Compound; Symmetry; Case; Method; Remark; Result
orthorhombic Hf0.5Zr0.5O2(100) on amorphous SiO2; -; "O atom (bonded to 1 Si at 1.70 Å, 1 Hf at 2.11 Å and 1 Zr at 2.24 Å; 2.4 Å from the defect's centre; 0.4 Å into the orthorhombic Hf0.5Zr0.5O2 from the interface) at an O vacancy with 2 La in place of Zr and Hf beside it (charge 0; 0.8 Å into the orthorhombic Hf0.5Zr0.5O2 from the interface) in a stack"; HSE06; "one small model of the interface; the alloy is an ordered stand-in"; net charge on O from ground-state IAO population analysis -0.83 e
gas-phase abstraction Ti(N(CH3)2)2Cl2 + SiCl3 → Ti(N(CH3)2)2Cl + SiCl4; -; -; ωB97X-D3(BJ); -; "298 K reaction entropy at 1 bar -13.1 J/(mol K); ΔZPE_rxn -0.6 kJ/mol"
amorphous InGaZnO4; -; "O atom (neighbours Ga at 1.96 Å (which has 3 O), Ga at 2.04 Å (5 O), In at 2.16 Å (5 O), Zn at 2.32 Å (5 O), Zn at 2.47 Å (4 O); 2.73 Å from the defect) at an O vacancy holding one H (charge 0; as H on metal; the missing O was bonded to 3 In and 1 Zn; nearest metals Zn at 1.8 Å, In at 2.2 Å, In at 2.4 Å, In at 2.6 Å and Zn at 3.0 Å)"; r2SCAN; "not checked against measurements; a learned potential made the glass; it may ionize in a larger cell; this form is never the stable one in HSE06"; "A_iso(¹⁷O) -88.0 MHz; principal ¹⁷O HFCC (smallest in magnitude) -78.0 MHz; intermediate-magnitude principal component of the oxygen-17 hyperfine interaction -78.0 MHz; ¹⁷O hyperfine tensor eigenvalue of greatest magnitude -107 MHz"
Mo; Im-3m, cubic; Sb_{Mo}; r2SCAN; -; "Bader charge on Sb -0.49 e; Sb magnetic moment 0 μ_B; defect relaxation volume 3.6 Å^3; shortest Sb-Mo interatomic distance 2.79 Å"
non-crystalline Ga2O3; -; "Ga atom (bonded to 4 O; 3.74 Å from the defect) at interstitial H (charge -1; as H on metal; nearest metals Ga at 1.5 Å, Ga at 2.4 Å, Ga at 3.1 Å, Ga at 3.2 Å and Ga at 3.3 Å)"; r2SCAN; "not checked against measurements; a learned potential made the glass; usually not the lowest form at this charge; without the cell's charged background, about 0.2 eV higher per unit of positive charge; with the core hole its sign may differ"; "initial-state chemical shift of the Ga 1s binding energy from its mean in the defect-free film 0.00 eV; Ga 1s binding energy shift in the initial-state approximation, relative to the same atom without the defect -0.10 eV"
diffusion of the pair of substitutional Ti and a vacancy on Al sites along the Σ11 (113)[1-10] symmetric tilt grain boundary in L12 Al3Sc; -; -; r2SCAN; "not checked against measurements; not relaxed in its magnetic state"; ΔE_seg (reference: same defect in bulk Al3Sc, negative = segregation favored) -0.23 eV
H_i near the Al2O3/InAs(001) interface with In termination; -; 2.0 Å into the InAs from interface 2, the lower cation-terminated (001) face of InAs against Al2O3, bonded to 1 As at charge +1, bonded to 1 In at charge -1; HSE06; one site in one model; "net spin magnetic moment in charge state 0 1 μ_B; shortest bond length of the H atom, to As, charge state 0 1.604 Å; partial charge of the hydrogen atom from intrinsic atomic orbitals, charge state 0 -0.02 e; largest local magnetic moment by Hirshfeld analysis, on In, charge state 0 0.24 μ_B"
TaTiN2; I4_1/amd, tetragonal; diffusion of interstitial O, on the way O takes a site of N and pushes that atom out, at the highest saddle for diffusion in three dimensions, O next to 2 Ti and 2 Ta and 2 N, host N displaced off the lattice sites; r2SCAN; "the real crystal is probably full of vacancies, unlike this ideal one; rough, from a coarse k-mesh"; defect relaxation volume 15.0 Å^3
gas-phase ligand exchange between InF3 and In(CH3)3 to form In(CH3)F2 and In(CH3)2F; -; -; r²SCAN-D4//ωB97X-D3(BJ); not checked against measurements; enthalpy change of the reaction at 298 K -90.7 kJ/mol
pristine m-HfO2(001); -; ordered monolayer of the sulfonic acid C10H5F17O3S (R-SO3H → RSO3* + H*, R = 1H,1H,2H,2H-perfluorodecyl, H* on a surface anion), 1.9 molecules per square nanometre, with 1 in the computational cell; BEEF-vdW on rev-vdW-DF2 geometries; "not checked against measurements; the surface may rebuild to a lower form; includes a rearrangement of the surface"; grafting energy per molecule from the vapour onto the ungrafted surface (favourable when negative) -3.42 eV
clean Cu(111) surface; -; "B atom (in BH2; bonded to 2 H, and to 3 Cu of the surface) of the adsorbed product of the step BH3 → BH2* + H*, surface coverage 1.14 nm⁻²"; r²SCAN ΔSCF on r²SCAN+rVV10 geometries; "not checked against measurements; the product may have lower forms"; "shift in B 1s core ionisation energy (binding energy plus adsorbate-free surface work function) relative to boron attached to 3 H in BH3 gas -5.08 eV; B 1s binding-energy shift excluding final-state relaxation, with the pre-adsorption surface work function added (reference: B bonded to 3 H in gas-phase BH3) 0.50 eV; final-state (FS) term of the B 1s CLS (ref. B bound to 3 H in BH3 gas, adsorbate-free surface WF added) -5.58 eV"
zinc-blende GaP; -; H_{i}–N_{P} complex, charge 0, C3v symmetry, atom: the defect's N, with 1 H and 3 Ga as neighbours; r2SCAN; -; "largest eigenvalue of the on-site force-constant matrix (all other atoms held fixed) 35.4 eV/Å²; on-site IFC (intermediate axis, other atoms fixed) 12.8 eV/Å²; on-site IFC (softest axis, other atoms fixed) 12.8 eV/Å²"
C–SiH3 bond scission in cyclo[CH(SiH3)CHCHCHCH]* giving (Cp)* + SiH3* on Ni/Si-terminated NiSi(010) (lattice axes b < a < c); -; -; harmonic transition-state theory on optB88-vdW//rev-vdW-DF2; "the same calculation in rev-vdW-DF2 missed its lab check on barriers; a pose with a barely broken bond is lower"; log10(k_rev/s⁻¹) at 300 °C, per site at unit coverages 1.5
polar orthorhombic (Pca21) Hf0.75Zr0.25O2 with Gd on 6.25% of the cation sites and compensating vacancies on 1.56% of the O sites; -; zero pressure, single Hf23Zr7Gd2O63 SQS realization, uniform (no nucleation or domain walls) switching through the tetragonal phase; r²SCAN+rVV10; "not checked against measurements; the tetragonal structure is distorted"; "polarization switching barrier 59.6 meV per formula unit; relative energy of the reversed state (initial state = 0, dopants not redistributed) 23.0 meV per formula unit; half the switched polarization along c 49.0 μC/cm2"
initially bare Ag(111), after adsorbing 27.8 O per nm²; -; 0.86 nm² cell; r²SCAN+rVV10; "a rebuilt layer, which a real surface needn't reach; the slab may be too thin"; "average Bader charge, before surface modification, on surface Ag atoms that receive 2 added O 0.01 e; average Bader charge on surface Ag atoms with 2 added O, after surface modification 0.47 e; dbb(Ag–Ag), mean over intact back bonds, before modification, surface Ag bonded to 2 added O 2.881 Å; ⟨d(Ag–Ag)⟩ of the intact back bonds after modification for surface Ag bonded to 2 of the added O atoms 3.053 Å"
zinc-blende GaAs; F-43m; interstitial W, charge +2, spin 1, about C3v symmetry, nucleus: Ga with 4 As at 2.38 to 2.53 Å and 1 W at 2.69 Å, 2.69 Å from the atom with the most spin, mean of 3 alike; DD-PBE0 on HSE06 geometries; -; integrated spin magnetization in the atom's Voronoi volume 0.029 electrons